Within rev-vdW-DF2//r2SCAN+rVV10, the reaction HfCl4 → HfCl3* + Cl* at a full inhibitor layer of 1,2,4-triazole (bound by triazole → C2H2N3* + ½ H2; 5.4 per nm²), less one molecule per cell, on Cu(111) (clean surface) (1.48 nm² cell) (remark: not checked against measurements; the inhibitors move aside, over an unknown barrier) is found to have a ΔE_TS (vs. separated reactants) of -1.30 eV, a barrier height measured from the adsorbed state of 0.16 eV, a ΔE‡ shift of the TS level by the inhibitor (inhibited − uninhibited, best site on each) of -0.66 eV and a ΔE, separated reactants → adsorbed products of -1.40 eV. Within r2SCAN+rVV10, the reaction O-H* + HfCl4 → O-HfCl3* + HCl at a full inhibitor layer of trimethoxy(phenyl)silane (bound by SiPh(OMe)3 + H* → SiC8H11O2* + CH4O; 2.1 per nm²), less one molecule per cell, on non-crystalline SiO₂ with 4.1 surface OH groups per square nanometer (1.45 nm² cell) (remark: not checked against measurements; one patch of a glass that a learned potential made; the reference layer relaxed to a lower form; the slab has a lower form) is found to have a ΔE_TS (vs. separated reactants) of -0.75 eV, a barrier height measured from the adsorbed state of 0.60 eV, a ΔE‡ shift of the TS level by the inhibitor (inhibited − uninhibited, best site on each) of -0.02 eV, a ΔE, separated reactants → adsorbed products of -1.04 eV and a reaction energy from the separated reactants to the separated products of -0.59 eV. Within PBE0-D3(BJ) on r2SCAN+rVV10 geometries, the reaction Si-C + H2O → Si-OH + H-C of one molecule with one Si-C bond in non-crystalline SiBCN with 8 atom % H (represented by Si₂₈B₂₄N₅₄C₈H₁₀) (at one 1.93 Å bond picked for a low transition state, with the attacked Si bonded to 3 N and 1 C, and the leaving C to 2 B and 2 Si at angles of 95°, 112° and 129° to the bond) (remark: barely checked against measurements; the glass is a bond-switching model; other bonds change too; this glass's gap and easiest reactions may be those of defects; probably about 0.2 eV too low, to judge by coupled cluster on molecules; a higher saddle may lie on the way) is found to have a transition-state energy relative to the gas-phase molecule and pristine glass of -0.40 eV and a reaction barrier measured from the molecule's most stable state beside the bond of 0.26 eV. The reaction Si-O + H2O → Si-OH + H-O of one molecule with one Si-O bond in bridged organosilica glass (SiCOH) with 25% CH₂ and 75% O bridges (simulated as Si₃₂C₁₆O₄₈H₃₂) (at one 1.64 Å bond picked as typical, with the attacked Si bonded to 2 O and 2 C, and the leaving O to 2 Si at an angle of 131° to the bond) was studied in r2SCAN+rVV10 (remark: barely checked against measurements; the glass is a bond-switching model; probably about 0.2 eV too low, to judge by coupled cluster on molecules; the highest of 2 saddles), where its transition-state energy relative to the gas-phase molecule and pristine glass equals 1.36 eV and its reaction barrier measured from the molecule's most stable state beside the bond equals 1.95 eV. Within rev-vdW-DF2 on r2SCAN+rVV10 geometries, the reaction Si-O + NH3 → Si-NH2 + H-O of one molecule with one Si-O bond in borophosphosilicate glass with three B and two P to 14 Si (modelled as Si28B6P4O75) (at one 1.66 Å bond picked for a low transition state, with the attacked Si bonded to 4 O, and the leaving O to 1 P and 1 Si at an angle of 123° to the bond) (remark: barely checked against measurements; the glass is a bond-switching model; other bonds change too; probably about 0.2 eV too low, to judge by coupled cluster on molecules; includes a lasting rearrangement of the glass) is found to have a transition-state energy relative to the gas-phase molecule and pristine glass of 0.28 eV. Within r2SCAN+rVV10, the reaction HfI4 → HfI3* + I* at a full inhibitor layer of bis(dimethylamino)dimethylsilane (bound by SiMe2(NMe2)2 → SiC4H12N* + C2H6N*; 1.3 per nm²), less one molecule per cell, on W(110) (clean surface) (1.48 nm² cell) (remark: not checked against measurements) is found to have a ΔE_TS (vs. separated reactants) of -4.57 eV, a ΔE‡ shift of the TS level by the inhibitor (inhibited − uninhibited, best site on each) of 0.62 eV and a ΔE, separated reactants → adsorbed products of -4.83 eV. The reaction Mo(PhEt)2 → C16H19Mo* + H* (by C-H scission; Mo(PhEt)2 = bis(ethylbenzene)molybdenum) at a full inhibitor layer of aniline (bound by aniline → C6H6N* + ½ H2; 2.6 per nm²) on Mo(110) (clean surface) (1.54 nm² cell) was studied in rev-vdW-DF2//r2SCAN+rVV10 (remark: not checked against measurements; a spectator ligand has slipped on or left its metal; a structure isn't fully relaxed; an unconfirmed saddle; the inhibitors move aside, over an unknown barrier), where its ΔE_TS (vs. separated reactants) equals 2.01 eV and its ΔE‡ shift of the TS level by the inhibitor (inhibited − uninhibited, best site on each) equals 5.10 eV. The reaction [CH3O3S]* + HfCp(NMe2)3 → NMe2* + [CH3O3S]Hf(C5H5)(NMe2)2* (HfCp(NMe2)3 = (cyclopentadienyl)tris(dimethylamido)hafnium) at a full inhibitor layer of methanesulfonic acid (bound by MeSO3H + OH* → CH3SO3* + H2O; 4.2 per nm²) on amorphous HfO2 with 6.7 OH per nm² (1.19 nm² cell) was studied in ωB97M-V//r2SCAN+rVV10 (remark: not checked against measurements; from a constrained structure, not a true saddle; one patch of a glass that a learned potential made), where its ΔE_TS (vs. separated reactants) equals 1.09 eV and its barrier height measured from the adsorbed state equals 1.98 eV. Within r2SCAN+rVV10, the reaction Si-N + HF → Si-F + H-N of one molecule with one Si-N bond in hydrogenated amorphous silicon carbonitride (SiCN:H) with 39% H (modelled as Si36N22C28H54) (at one 1.72 Å bond picked as typical, with the attacked Si bonded to 3 N and 1 C, and the leaving N to 1 H and 2 Si at angles of 118° and 128° to the bond) (remark: barely checked against measurements; the glass is a bond-switching model; other bonds change too; probably about 0.2 eV too low, to judge by coupled cluster on molecules; the highest of 3 saddles; a higher saddle may lie on the way) is found to have a transition-state energy relative to the gas-phase molecule and pristine glass of 0.62 eV and a reaction barrier measured from the molecule's most stable state beside the bond of 1.02 eV. Within r2SCAN on r2SCAN+rVV10 geometries, the reaction Si-O + H2O → Si-OH + H-O of one molecule with one Si-O bond in amorphous Si₄₂C₁₀O₆₄ cell representing H-free SiOC with 9 at.% C (mean over 3 typical bonds) (remark: barely checked against measurements; the glass is a bond-switching model; probably about 0.2 eV too low, to judge by coupled cluster on molecules; at some sites the attacked bond doesn't fully break) is found to have a transition-state energy relative to the gas-phase molecule and pristine glass of 1.71 eV. Within rev-vdW-DF2//r2SCAN+rVV10, the reaction MoCl5 → MoCl4* + Cl* on OH-terminated disordered RuO₂ layer on Ru(0001) at 3.8 OH/nm², modelling native ruthenium oxide (1.57 nm² cell) (remark: r2SCAN+rVV10 missed its lab check on barriers; a lower path may exist; its electronic state is in doubt; one patch of a glass that a learned potential made; other bonds change too) is found to have a ΔE_TS (vs. separated reactants) of -1.75 eV. The reaction Mo(CO)6 → MoC6O6(NH2)* (in which the surface's Si-N bond parts, with what it took from the surface in brackets) at a full inhibitor layer of butylamine (bound by BuNH2 → C4H11N*; 1.7 per nm²) on amorphous Si3N4 with 4.3 NH2 and 4.3 NH per nm² (1.16 nm² cell) was studied in rev-vdW-DF2//r2SCAN+rVV10 (remark: not checked against measurements; its edge-sharing tetrahedra may be unusually reactive; one patch of a glass that a learned potential made; the slab has a lower form), where its ΔE_TS (vs. separated reactants) equals 0.61 eV, its barrier height measured from the adsorbed state equals 1.09 eV, its ΔE‡ shift of the TS level by the inhibitor (inhibited − uninhibited, best site on each) equals -0.42 eV and its ΔE, separated reactants → adsorbed products equals -0.49 eV. The reaction RuCp2 → C10H9Ru* + H* (by C-H scission, with the H going to the surface's N; RuCp2 = bis(cyclopentadienyl)ruthenium) at a full inhibitor layer of butanal (bound by butanal → C4H7O* + ½ H2; 5.6 per nm²) on bare TiN(100) (1.78 nm² cell) was studied in r2SCAN+rVV10 (remark: not checked against measurements; a spectator ligand has slipped on or left its metal; an unconfirmed saddle; the inhibitors move aside, over an unknown barrier), where its ΔE_TS (vs. separated reactants) equals 3.09 eV, its barrier height measured from the adsorbed state equals 3.72 eV and its ΔE‡ shift of the TS level by the inhibitor (inhibited − uninhibited, best site on each) equals 2.86 eV. Within HSE06-D3(BJ)//r2SCAN+rVV10, the reaction O-H* + Ru(EtCp)2 → O-Ru(EtCp)* + EtCpH (Ru(EtCp)2 = bis(ethylcyclopentadienyl)ruthenium) at a full inhibitor layer of aniline (bound by aniline + OH* → C6H6N* + H2O; 2.3 per nm²) on hydroxylated m-ZrO₂(-111) with 4.5 × 10¹⁴ bridging OH/cm² (1.33 nm² cell) (remark: not checked against measurements; from a constrained structure, not a true saddle) is found to have a ΔE_TS (vs. separated reactants) of 1.07 eV, a barrier height measured from the adsorbed state of 2.18 eV and a ΔE‡ shift of the TS level by the inhibitor (inhibited − uninhibited, best site on each) of 0.28 eV. The reaction PH3 → PH2* + H* (with the H going to the surface's O) on non-crystalline Al₂O₃ with 7.2 surface OH groups per square nanometer (1.11 nm² cell) was studied in optB88-vdW//r2SCAN+rVV10 (remark: r2SCAN+rVV10 missed its lab check on barriers; one patch of a glass that a learned potential made; other bonds change too; the slab has a lower form), where its ΔE_TS (vs. separated reactants) equals 0.88 eV. The reaction Ge-S + HF → Ge-F + H-S of one molecule with one Ge-S bond in amorphous phase of GeS₂ (at one 2.25 Å bond picked for a low transition state, with the attacked Ge bonded to 4 S, and the leaving S to 2 Ge at an angle of 104° to the bond) was studied in r2SCAN on r2SCAN+rVV10 geometries (remark: barely checked against measurements; a learned potential made the glass; other bonds change too; probably about 0.2 eV too low, to judge by coupled cluster on molecules; the highest of 2 saddles; includes a lasting rearrangement of the glass; a higher saddle may lie on the way), where its transition-state energy relative to the gas-phase molecule and pristine glass equals 0.16 eV.